Calculated properties

RPBE//r2SCAN+rVV10 predicts that the removal of one surface atom as H2O(g) on hydroxylated m-ZrO₂(001) (7.5 bridging OH/nm²) after adsorption of 3.7 HCl/nm² (1.07 nm² cell) (remark: not checked against measurements; an upper bound) has a removal energy at the easiest site found, with any ligands taken from the surface of 0.36 eV.
r2SCAN on HSE06 geometries gives a P antisite on the In site paired with In-site Si (P_In–Si_In) in InP (charge +2, spin 1/2, about Cs symmetry, nucleus: In with 4 P at 2.55 to 2.62 Å, 6.15 Å from the atom with the most spin) a N↑ − N↓ in the atom's Voronoi cell of 0.018 electrons.
PBEsol ΔSCF on r2SCAN+rVV10 geometries gives an O atom (in C3CoO3; bonded to C, and to Ti of the surface; O-C 1.18 Å, O-surface Ti 2.43 Å) of reacted Co(CO)3(NO) (split into C3CoO3 (on Si and Ti), N (on Si and Ti) and O (on Si and Ti)) on clean C54-TiSi₂(001) (coverage 0.64 per nm²) (remark: its lab check passed, but had no case like this; the thin slab distorts; the surface is metastable, as it has a lower form; other products may be lower) an EB(O 1s) (EF = 0, calibrated to one experimental line) of 532.79 eV.
HSE06 ΔSCF on r2SCAN+rVV10 geometries predicts that a Cl atom (bonded to Hf; accepting an H bond from O; one of 3 alike) of intact adsorbed HfCl4 on amorphous Ta2O5 with 4.7 OH per nm² (coverage 0.79 per nm²) (remark: its lab check passed, but had no case like this; one small patch, and a learned potential made the glass; the surface is metastable, as it has a lower form) has a Cl 2p3/2 BE (vs. E_vac of the adsorbate-free surface, one-point calibration to experiment) of 203.09 eV.
rev-vdW-DF2//r2SCAN+rVV10 gives the etch step (*O)2SiF2 + HF(g) + HF(g) → (*O)SiF3 + *OH + HF(g) (HF breaking the Si-O back bond, with a second HF as the proton's relay; once the site has reacted with 1 HF) on amorphous SiO₂ surface bearing 1.4 free OH groups per square nanometer (at the Si that starts bonded to F at 1.58, F at 1.58, O at 1.59 and O at 1.61 Å, whose 1.59 Å bond breaks, 1.45 nm² cell) (remark: r2SCAN+rVV10 missed its lab check on barriers; one patch of a glass that a learned potential made; one site of one small amorphous model; other bonds change too; the surface is metastable, as it has a lower form) an energy barrier from the adsorbed reactants to the transition state of 1.13 eV and a transition-state energy relative to the separated reactants of 0.21 eV.
HSE06 gives P-site Te paired with the Ga vacancy (Te_P–V_Ga) in GaP (charge +1, spin 3/2, about C3v symmetry, nucleus: P with 3 Ga at 2.35 to 2.37 Å, with the most spin, mean of 3 alike) (remark: the ground state is unsure; the isotropic part lacks core polarization) an isotropic ³¹P hyperfine coupling constant of 108 MHz and a dipolar ³¹P hyperfine coupling T (A∥ = A_iso + 2T) of 72.1 MHz.
ωB97M-V//r2SCAN+rVV10 predicts that the reaction Mn(OH)2* → Mn vacancy + Mn(OH)2(g) at a top Mn atom (originally bonded to 5 Cl) on MnCl₂(101̄4) surface (1.58 nm² cell) (remark: not checked against measurements) has a desorption energy of the etching product of 4.11 eV.
PBEsol (partly with r2SCAN force constants) + T-matrix predicts that Pt on Ga's site in ZnInGaO4 [R3m] (ordered model, charge -1, Pt relaxed off the site) (remark: not checked against measurements; the defect's scattering is probably a little low; a charged defect's resonance can depend on the cell's size; the real, disordered material conducts heat much less well) has a frequency of the lowest phonon-scattering resonance, sharp or broad, determined from scattering phase shifts of 2.1 THz.